Simulation summary

PBE predicts that monoclinic ordered Zr₀.₂₅Hf₀.₇₅Si (space group Pm) (+2.4% equibiaxial strain in (001)) has a D(E) averaged from about 0.2 eV below to about 0.2 eV above EF of 0.243 states/eV per atom, a strain-induced change in total energy of 16.20 meV atom⁻¹ and a direction-averaged in-plane stress σip (positive for tension) of 6.043 GPa.